With HSEsol, we obtain for a free-standing 2D crystal of FeCl2 (two layers, turned 180°, Cl over Cl) (remark: doubtful: the run may have ended in a false, metastable or unconverged electronic or spin state) a theoretical VBM–CBM gap of 0.0 eV.
With WC, we obtain for LaYPt4Ga4 (P4mm) (1 + 1 superlattice) a theoretical VBM–CBM gap of 0.0 eV.
With PBEsol, we obtain for Fe3Co3Ni2 (P2/c) (2 + 2 superlattice) a theoretical VBM–CBM gap of 0.0 eV.
With PBEsol, we obtain for Pt2Mo-type MoNi2 a theoretical VBM–CBM gap of 0.0 eV.
Calculations on delafossite CuAlO2 (No. 166) with HSE06 yield a theoretical VBM–CBM gap of 3.5 eV.
Calculations on Cs2AuCuTe2 (C2/m) with HSE06 yield a theoretical VBM–CBM gap of 2.4 eV.
With HSE06, we obtain for V4Mo2MnFe (No. 25) a theoretical VBM–CBM gap of 0.0 eV.
Calculations on LiNbRuPb (No. 216) with LDA yield a theoretical VBM–CBM gap of 0.5 eV.
With HSE06+D3, we obtain for ZrTiSe2H2Br2 (No. 160) (1 + 1 superlattice) a theoretical VBM–CBM gap of 2.0 eV.
Calculations on LuGe (Cmcm) with N12 yield a theoretical VBM–CBM gap of 0.0 eV.
With HSE06+D3(BJ), we obtain for a free-standing 2D crystal of Ti2PSe2 (two layers, parallel, Se over P) a theoretical VBM–CBM gap of 0.0 eV.
Calculations on La2Rh2Pd2BiSbAs2 (No. 99) (1 + 1 superlattice) with PBEsol yield a theoretical VBM–CBM gap of 0.0 eV.
With LDA, we obtain for TiTaCu (No. 129) a theoretical VBM–CBM gap of 0.0 eV.
With HSEsol+SOC, we obtain for Sc2TaNbN4 (No. 160) (1 + 1 superlattice) a theoretical VBM–CBM gap of 0.4 eV.
With rev-vdW-DF2, we obtain for HfW2N (No. 129) a theoretical VBM–CBM gap of 0.0 eV.
Calculations on CsTlPdSe2 (No. 44) with PBEsol yield a theoretical VBM–CBM gap of 0.5 eV.
With r²SCAN+rVV10, we obtain for MoWRhCo (No. 47) (2 + 2 superlattice) a theoretical VBM–CBM gap of 0.0 eV.
Calculations on AgAl2S3Br (No. 8) with r²SCANh yield a theoretical VBM–CBM gap of 3.3 eV.
Calculations on A15 W3Si with HSE06 yield a theoretical VBM–CBM gap of 0.0 eV. In experiments on it, the band gap is 0 eV (A15, a metal, no gap).
Calculations on Mo2NiPt (No. 25) (1 + 1 superlattice) with HSE06 yield a theoretical VBM–CBM gap of 0.0 eV.
Calculations on CrFe2Ru (No. 119) with r2SCAN (remark: doubtful) yield a theoretical VBM–CBM gap of 0.0 eV.
With r2SCAN, we obtain for KRbCu2C4 (P4/mmm) (2 + 2 superlattice) a theoretical VBM–CBM gap of 2.0 eV.
With HISS, we obtain for 6R-TaS2 a theoretical VBM–CBM gap of 0.0 eV.
With AM05, we obtain for KHSO3 (P-1) a theoretical VBM–CBM gap of 4.9 eV.